| Crystal | Space group | System | Functional | Remark | Atomic RMSD from ideal lattice sites [Å] | Largest principal strain against the perfect crystal at equal volume (in any cell, uncertain by up to 2 points) [%] |
|---|---|---|---|---|---|---|
| cubic RhAl | Pm3̄m | ruthenium atoms randomly occupying rhodium lattice sites, concentration 12% on the rhodium sublattice, 6.1 per 100 sites overall | DFT-PBEsol | - | 0.02 | 0.1 |
| hexagonal Pd₂Si | P6̄2m | silicon atoms randomly occupying palladium lattice sites, concentration 18% on the palladium sublattice, 12.2 per 100 sites overall | DFT-PBEsol | part may come from the host's own distortion; the lattice partly rebuilt itself on relaxing; a cell changed shape, which a film might not allow | 0.57 | 4.0 |
| hexagonal Al₃Ir | P6₃/mmc | aluminum atoms randomly occupying iridium lattice sites, concentration 25% on the iridium sublattice, 6.2 per 100 sites overall | DFT-PBEsol | the perfect host distorts too; the lattice partly rebuilt itself on relaxing; a cell changed shape, which a film might not allow | 0.56 | 3.1 |
| IrAl | Pm-3m | antisite disorder, long-range order parameter 0.51, where 1 is ordered and 0 random | DFT-PBEsol | the lattice partly rebuilt itself on relaxing; a cell changed shape, which a film might not allow; not fully relaxed | 0.39 | 10.6 |